{"compound": "Co8Ir", "space_group": "I4/mmm", "system": "(100) surface", "method": "r²SCAN", "workfunction [eV]": 4.49}
{"compound": "ZrB4", "space_group": "P4/mbm", "system": "(221) surface", "method": "r²SCAN+rVV10", "workfunction [eV]": 4.17}